Computed values

Within DFT (r2SCAN), ordered Cd0.75Zn0.25Se (Pm) is found to have a total energy with respect to the P21-ordered phase of 7.023 meV/atom.